{"formula": "CaMgCu", "sg": "P4/nmm", "xc": "DFT-r2SCAN", "lattice parameter along the a axis [Å]": 4.269, "lattice constant c [Å]": 7.592, "volumetric mass density [g/cm3]": 3.070, "mean nearest-neighbour (NN) spacing [Å]": 2.883, "minimum distance between any two atoms [Å]": 2.742}